First-principles data

CrO5Ti2 (P-1) by r²SCAN+U → largest atom-resolved magnetic moment 2.44 μ_B, magnetisation μ0M 0.00 T, energy advantage of parallel spin alignment over the best alternative arrangement -12 meV per magnetic atom
MnCoB3 (Cmcm) by DFT (r2SCAN) → largest atom-resolved magnetic moment 2.59 μ_B, magnetisation μ0M 0.00 T, spin polarization ratio at the Fermi energy (absolute value) 0.00 %, energy advantage of parallel spin alignment over the best alternative arrangement -94 meV per magnetic atom
B2 CoSc by DFT (r2SCAN) → largest atom-resolved magnetic moment 1.18 μ_B, magnetisation μ0M 0.00 T, spin polarization ratio at the Fermi energy (absolute value) 0.00 %
CoLaSb2 (P4/nmm) by DFT (r2SCAN) → largest atom-resolved magnetic moment 1.46 μ_B, magnetisation μ0M 0.00 T, spin polarization ratio at the Fermi energy (absolute value) 0.00 %, energy advantage of parallel spin alignment over the best alternative arrangement -23 meV per magnetic atom
Co4GeMn3 (I4/mmm) by DFT (r2SCAN) → largest atom-resolved magnetic moment 3.09 μ_B, magnetisation μ0M 1.65 T, spin polarization ratio at the Fermi energy (absolute value) 91.4 %, energy advantage of parallel spin alignment over the best alternative arrangement 105 meV per magnetic atom
As4Fe3Ni (Pm) by DFT (r2SCAN) → largest atom-resolved magnetic moment 2.16 μ_B, magnetisation μ0M 0.19 T, spin polarization ratio at the Fermi energy (absolute value) 55 %
Co6GeLa12 (Im-3) by DFT (r2SCAN) (remark: the magnetic order is undecided) → largest atom-resolved magnetic moment 0.94 μ_B, magnetisation μ0M 0.01 T, spin polarization ratio at the Fermi energy (absolute value) 3 %, energy advantage of parallel spin alignment over the best alternative arrangement -15.2 meV per magnetic atom
Magnéli phase tetratitanium heptoxide by hybrid DFT (HSE06) → largest atom-resolved magnetic moment 0.66 μ_B, magnetisation μ0M 0.00 T, energy advantage of parallel spin alignment over the best alternative arrangement -13 meV per magnetic atom
Co6TeY12 (Im-3) by DFT (r2SCAN) → largest atom-resolved magnetic moment 0.96 μ_B, magnetisation μ0M 0.05 T, spin polarization ratio at the Fermi energy (absolute value) 56 %, energy advantage of parallel spin alignment over the best alternative arrangement 6 meV per magnetic atom
CoRh2Se4 (C2/m) by DFT (r2SCAN) → largest atom-resolved magnetic moment 2.19 μ_B, magnetisation μ0M 0.00 T, spin polarization ratio at the Fermi energy (absolute value) 0.00 %, energy advantage of parallel spin alignment over the best alternative arrangement -83.8 meV per magnetic atom
As2CaFeO7 (P21/c) by r²SCAN+U → largest atom-resolved magnetic moment 3.38 μ_B, magnetisation μ0M 0.00 T, energy advantage of parallel spin alignment over the best alternative arrangement -3 meV per magnetic atom
GeNi4O8Ti (R3m) by hybrid DFT (HSE06) → largest atom-resolved magnetic moment 1.67 μ_B, magnetisation μ0M 0.00 T, energy advantage of parallel spin alignment over the best alternative arrangement -13 meV per magnetic atom